h-BN, complex of a substitutional magnesium impurity at the boron site and a substitutional magnesium impurity at the boron site, at the measured lattice, charge -1, spin 1/2, about C1 symmetry, nucleus: B with 3 N at 1.38 to 1.46 Å, 1.38 Å from the atom with the most spin by hybrid DFT (HSE06) (remark: this charge is never the stable one) => boron-11 quadrupole coupling constant (QCC) 3.61 MHz, EFG asymmetry parameter η 0.23, net unpaired spin inside the atomic Voronoi polyhedron -0.005 electrons, atomic s spin population ρs (PAW sphere) -0.006 electrons, PAW-sphere p spin population of the atom -0.019 electrons